Calculated properties

A (112̄0)-oriented surface of rhombohedral Ga₂NP (R3m) (3.5 Å film) was studied in DFT (PBEsol), where its surface formation energy equals 0.48 J/m^2.

Within DFT (PBEsol), a (1 0 0)-oriented surface of tetragonal In₅P₂As₂Sb (I4̄m2) (8.6 Å film) is found to have an ionisation energy of 4.75 eV.